Calculated properties

| formula | system | functional | remark | ¹⁷O C_Q [MHz] | EFG asymmetry parameter η |
|---|---|---|---|---|---|
| low-density a-InGaZnO₄ (ρ = 5.53 g/cm³) | O atom (bonded to 1 In and 3 Zn; 3.95 Å from the defect) at interstitial H (charge -1; as a hydroxyl; nearest metals Zn at 2.4 Å, Zn at 2.4 Å, Ga at 2.5 Å, In at 2.9 Å and Ga at 2.9 Å) | r2SCAN | such values missed their lab check; a learned potential made the glass; metals trap two of the electrons, and in HSE06 such forms are almost never as stable as charge +1; includes a lasting rearrangement of the glass; the sign means little, as η is near 1 | 2.33 | 1 |